First-principles data

According to GGA-PBE, MnFePtNi9 [P4mm] has a formation energy from the elements of -0.08 eV/atom.
According to rigid-ion Morse (force field), BST50 [Fm-3m] (uniaxial [111] strain of -1.5%) has a wavenumber of the lowest-lying optical phonon at the Brillouin zone centre (negative if imaginary) of 130.9 cm⁻¹.
At the LDA level, Pb2Ni2Te5 [P-3m1] (remark: doubtful: it includes the strain energy of another functional's geometry) shows a formation energy from the elements of -0.14 eV/atom.
At the rigid-ion Morse (force field) level, titanium orthosilicate [Cmmm] (uniaxial [100] strain of +2.4%) shows a strain energy of 5.174 meV per atom and a uniaxial tensile stress (negative in compression) of 7.154 GPa.
At the r²SCAN level, TiGe [P6_3/mmc] shows a ρ_calc of 4.677 g/cm3, a mean nearest-neighbour distance of 2.519 Å, a lattice constant a of 4.428 Å, a c-axis lattice parameter of 5.038 Å and an average Ti-site bond length (4 nearest neighbors) of 2.538 Å. When TiGe (orthorhombic, Pmm2) is measured, the density is 5.86 g/cm³.
According to rev-vdW-DF2, manganese bromide [P-3m1] (remark: not the ground state) has an average volume per atom of 26.4 Å3/atom.
According to LDA, ordered GeS0.125Se0.875 [Pm] (+2.4% biaxial strain in (001), no Poisson relaxation) has a theoretical Eg of 0.66 eV.
At the PET-OMat-S (machine-learned potential) level, TaNbRu2 [P4/mmm] (+1.6% biaxial strain in the (001) plane) shows a strain energy of 7.504 meV per atom and an average in-plane stress (tensile positive) of 4.582 GPa.
According to AM05, RhCoCuNi [C2] (remark: doubtful: it includes the strain energy of another functional's geometry) has a configurational energy relative to the ordered Pmm2 structure containing 50% unlike pairs of -18.87 meV per atom.
At the SCAN level, a two-dimensional structure of GaGe2SbS5 shows a theoretical smallest valence-to-conduction band gap at the same k-point of 0.900 eV.
At the HSE06@PBE level, In2GaAl3P2N4 [P1] (+3.6% biaxial strain in the (001) plane, other dimensions held) shows a theoretical Eg of 1.80 eV.
At the PET-MAD-S 1.6 (machine-learned potential) level, ScRuB [P-62m] shows an average volume per atom of 13.0 Å3/atom.
According to GGA-PBEsol, PbFe2SnO6 [R3] (uniaxial [0001] strain of -0.8%) has a lattice constant a of 5.396 Å, a c-axis lattice parameter of 13.99 Å, a ρ_calc of 7.537 g/cm3, a mean nearest-neighbour distance of 2.005 Å, a minimum first-shell distance around Pb of 2.417 Å and a longest Pb–neighbour distance in the first coordination sphere of 2.584 Å.
At the revPBE+D3(BJ) level, CdHgSeTe [Pmm2] (-1% biaxial strain in the (001) plane) shows an average volume per atom of 31.5 Å3/atom.
According to PBE+U, Ca3InCoO6 [R-3c] has a magnetic moment of 0.00 μB/atom.
According to GGA-PBEsol, SnSi2 [I4/mmm] (under 3 GPa) has an average volume per atom of 18.1 Å3/atom.
At the GGA-PBE level, ordered Sn0.125Ge0.125Si0.75 [P-42m] (remark: without LO-TO splitting) shows a top zone-centre optical mode of 457 cm⁻¹.
According to HSE, ScAlN2 [P3m1] has a theoretical Eg of 4.36 eV.
At the GGA-PBE level, Ho2V6Ni6P7 [P-6] shows an average volume per atom of 13.2 Å3/atom.
At the r2SCAN+D3(BJ) level, Hf2ZrTiS2Se6 [Cm] (+1.5% biaxial strain in the (100) plane) shows a theoretical Eg of 0.38 eV.
According to PBE+D3(BJ), Ba8P4OH2 [I4/mmm] has a theoretical smallest valence-to-conduction band gap at the same k-point of 0.580 eV.
According to SCAN, Pb2ZrRuO6 [Fm-3m] has a magnetic moment of 0.00 μB/atom.
According to GGA-PBE, HfC [P63mc] has a CBM effective mass of 0.42 m₀.
At the r2SCAN+SOC level, a sheet of MoSe2 shows an EA of 3.84 eV.